Task: estimate the transition-state theory on r²SCAN+rVV10 result for the reaction O-H* + Ru(tmm)(CO)3 → O-Ru(CO)3(tmm·H)* (Ru(tmm)(CO)3 = tricarbonyl(trimethylenemethane)ruthenium) at a full inhibitor layer of ethanol (bound by EtOH + OH* → C2H5O* + H2O; 5.4 per nm²), less one molecule per cell, on amorphous Al2O3 with 7.2×10¹⁴ OH/cm² (surface cell area 1.11 nm², p = 10 Pa) (remark: not checked against measurements; one patch of a glass that a learned potential made; the product can fall back, so it assumes a further step that takes 1 s; the slab has a lower form; with estimated vibrations).
Answer: log10 of the net rate per site in s⁻¹ at 150 °C, ignoring competing reactions -34.8, log10 of the net rate per site in s⁻¹ at 250 °C, ignoring competing reactions -30.9 and log10 of the net rate per site in s⁻¹ at 350 °C, ignoring competing reactions -28.2